DFT results

GGA-PBE run on GaAlN₂ (space group #31), (100) face, film 9.4 angstroms in thickness finished: electron affinity = 3.4 eV
GGA-PBEsol run on Sc₃InN₄ (space group #166), (112̄0) face, film 8.0 angstroms in thickness finished: electron affinity = 3.3 eV
PBE+D3(BJ) run on LiAlS₂ (space group #160), (112̄0) face, film 9.5 angstroms in thickness finished: electron affinity = 4.0 eV
r²SCAN run on Ga₄AsSb₃ (space group #8), (010) face, film 8.5 angstroms in thickness finished: electron affinity = 3.9 eV
revPBE+D3(BJ) run on BiSbSeTe₂ (space group #160), ultrathin sheet, 2-layer stack (remark: doubtful) finished: electron affinity = 4.2 eV
HSE06@PBE run on KYS2 (space group R-3m), (11-20) surface, 8.1 Å film finished: electron affinity = 1.7 eV
HSE06@PBE run on PtSeTe, ultrathin sheet (remark: doubtful) finished: electron affinity = 4.4 eV
HSE run on YScN₂ (space group #123), (110) face, film 4.7 angstroms in thickness finished: electron affinity = 2.0 eV
HSE06@PBE run on MgTe (space group #186), (101̄0) face, film 3.9 angstroms in thickness finished: electron affinity = 2.7 eV
MS2 run on Sc₃InAlN₅ (space group #107), (110) face, film 4.5 angstroms in thickness finished: electron affinity = 2.9 eV
GGA-PBE run on InGaAlN₃ (space group #8), (010) face, film 6.5 angstroms in thickness finished: electron affinity = 4.2 eV
GGA-PBE run on HfSiO₄ (space group #14), (001) face, film 7.5 angstroms in thickness finished: electron affinity = 2.6 eV
WC run on vacancy-ordered double perovskite Rb₂TiCl₆, (111) face, film 5.9 angstroms in thickness finished: electron affinity = 4.4 eV
GGA-PBEsol run on GeTiO₃, Sb_Ge in a sheet, 16.7% Sb-doped (remark: doubtful) finished: electron affinity = 3.6 eV
PBE+D3(BJ) run on GaSe, neutral Se vacancy in a sheet, 36-atom cell finished: electron affinity = 4.8 eV
GGA-PBEsol run on orthorhombic tridymite (SiO₂) (space group #20), (110) face, film 13.1 angstroms in thickness finished: electron affinity = 4.8 eV; vs measured: SiO2 (amorphous): electron affinity = 0.9 eV (298 K)